Simulation summary

RP Sr4Ti3O10, (001) film at -1% biaxial strain, space group Cmce | r²SCAN+rVV10 (remark: not checked against measurements) | energy of the strained cell relative to the stress-free cell 42.5 meV per formula unit | mean biaxial stress (negative if compressive) -3.3 GPa
the reaction SiOCH(CH2N(CH3)2)(CH3)* → dmap* + Si* on Ni-terminated δ-Ni2Si(100) (axes b < a < c), dmap: 1-dimethylamino-2-propoxide | r²SCAN+rVV10//rev-vdW-DF2 (remark: the same calculation in rev-vdW-DF2 missed its lab check; the saddle has no imaginary mode on a rigid slab) | activation energy from the adsorbed reactant 1.18 eV
hexagonal Sc-Au-Al compound ScAuAl (space group P-62c), r2SCAN-optimized geometry | LAK + Boltzmann transport with a constant mean free path (remark: the same calculation in r2SCAN missed its lab check; so anisotropic that a polycrystal's value can lie far from the mean) | ordinary low-field Hall coefficient R_H for B ∥ a at 295 K (negative for electrons) 4.72 ×10⁻¹⁰ m³/C | low-field ordinary Hall coeff. (295 K, B ∥ c, n-type negative) 25.3 ×10⁻¹⁰ m³/C | ordinary R_H at 295 K (low-field limit, directional average, negative if electron-like) 11.6 ×10⁻¹⁰ m³/C
gas-phase reaction Al(MeCp)Cl2 → AlCl2 + MeCp | ωB97M-V//PBE0-D3(BJ) (remark: not checked against measurements) | enthalpy change for the reaction at 298 K 343.3 kJ mol⁻¹